Computed values

Compound	Symmetry	Case	Functional	a-axis length [Å]	b-axis lattice constant [Å]	Unit-cell edge length c [Å]	Volumetric mass density [g/cc]	Average nearest-neighbor distance [Å]	min. Al–1NN distance [Å]
AuAl2Bi2	C2/c	+1% uniaxial strain along [001]	PBEsol	11.67	6.224	6.493	9.456	2.694	2.558